Computed values

| compound | symmetry | case | theory | remark | result |
|---|---|---|---|---|---|
| InCrF6 | R-3 | - | r²SCAN+U | - | ρ 4.46 g/cm³; energy relative to the most stable decomposition products -3 meV per atom |
| Ti3C2Sb | P63/mmc | - | r2SCAN | - | G-modulus 97 GPa; Young's modulus E 245 GPa |
| Ti3V2Si3(11-22) surface | P63/mcm | - | r2SCAN | - | WF 4.1 eV |
| Hf2Sn | P63/mmc | - | r2SCAN | - | ρ 12.35 g/cm³; energy relative to the most stable decomposition products 65 meV per atom; E_coh per atom 5.65 eV atom⁻¹; total DOS at the Fermi energy 0.30 per eV per atom |
| Fe3Al2B2 | Cmmm | (101) surface | r2SCAN | - | WF 4.8 eV |
| Al2CS | P-3m1 | temperature: 300 | Boltzmann equation in PET-MAD, on a structure that the potential relaxed and DFT didn't | - | mean lattice thermal conductivity κL at 300 K (BTE, machine learning potential) 71.22 W/m-K; average lattice thermal conductivity without isotope scattering at 300 K from the Boltzmann transport equation with a machine-learned interatomic potential 72.19 W/m-K; MLIP-BTE average phonon linewidth normalized by frequency at 300 K 0.55 %; relative coherence contribution to the lattice thermal conductivity at 300 K (BTE, machine-learned potential) 0.13 %; proportion of heat-carrying phonon scattering due to 4-phonon interactions at 300 K (Peierls-Boltzmann equation, machine-learning force field) 3.1 %; Λ50 at 300 K (phonon BTE, MLIP) 290.2 nm |
| BaCu3O4 | Pm-3n | - | r²SCAN+U | - | percentage of the positive CTE contribution offset by negative-Grüneisen modes at 300 K (r2SCAN+U) 0.00 %; average linear thermal expansion coefficient at 300 K from r2SCAN+U in the full quasi-harmonic approximation 15.9 ×10⁻⁶ K⁻¹; strength of the thermoelastic relaxation at 300 K from r2SCAN with a Hubbard U correction 26.48 parts per thousand |
| KDyS2 | R-3m | - | HSE06 | 4f levels left out | calculated band gap 3.2 eV |